r2SCAN run on CsNaBa2Hg2Te2Se2F2 [C2/m], (010) surface finished: surface energy γ = 0.17 J/m^2
r2SCAN run on K₇Cu₆Au₂₂ [No. 12], (001) slab finished: surface energy γ = 0.17 J/m^2
r2SCAN run on BeSiAs₂ [No. 33], (110) slab finished: surface energy γ = 0.72 J/m^2
r2SCAN run on stannite Ag2CdGeSe4 [I-42m], (001) surface (remark: may be polar) finished: surface energy γ = 0.89 J/m^2